Computed values

| compound | system | method | remark | result |
|---|---|---|---|---|
| gallium zinc oxide (amorphous, 1 Ga per 2 Zn) | Zn atom (bonded to 4 O at 1.93 to 2.10 Å), defect-free, quenched sample 3 | LAK on r²SCAN geometries | such values missed their lab check; a learned potential made the glass | quadrupole coupling C_Q of ⁶⁷Zn 21.0 MHz |
| amorphous In-Zn oxide (In:Zn = 1:2) | Zn atom (bonded to 5 O at 1.89 to 2.25 Å), defect-free, quenched sample 4 | r²SCAN with semicore states | such values missed their lab check; a learned potential made the glass | quadrupole coupling C_Q of ⁶⁷Zn -31.7 MHz |
| a-InGaZnO (In:Ga:Zn = 2:1:3) | Zn atom (bonded to 4 O; 3.72 Å from the defect) (the higher in coupling of 2 such) at an O vacancy (charge +2; the missing O was bonded to 2 In and 2 Zn; nearest metals In at 2.3 Å, In at 2.6 Å, Zn at 2.7 Å, Zn at 3.0 Å and Zn at 3.1 Å) | HSE06 on r²SCAN geometries | such values missed their lab check; a learned potential made the glass | quadrupole coupling C_Q of ⁶⁷Zn 28.8 MHz |
| indium zinc oxide (amorphous, 1 In per 5 Zn) | Zn atom (bonded to 4 O at 1.96 to 2.03 Å), defect-free, quenched sample 5 | LAK on r²SCAN geometries | such values missed their lab check; a learned potential made the glass; the sign means little, as η is near 1 | quadrupole coupling C_Q of ⁶⁷Zn 7.4 MHz |
| gallium zinc oxide (amorphous, 1 Ga per 5 Zn) | Zn atom (bonded to 3 O; to 4 O without the defect; 1.63 Å from the defect) at an O vacancy (charge 0; the missing O was bonded to 1 Ga and 3 Zn; nearest metals Zn at 1.5 Å, Zn at 1.6 Å, Zn at 1.6 Å, Ga at 2.6 Å and Zn at 3.2 Å) | r2SCAN | such values missed their lab check; a learned potential made the glass | quadrupole coupling C_Q of ⁶⁷Zn 19.3 MHz; field-gradient asymmetry η 0.14 |
| gallium zinc oxide (amorphous, 1 Ga per 1 Zn) | Zn atom (bonded to 4 O at 1.91 to 2.04 Å), defect-free, quenched sample 7 | LAK on r²SCAN geometries | such values missed their lab check; a learned potential made the glass | quadrupole coupling C_Q of ⁶⁷Zn 20.8 MHz |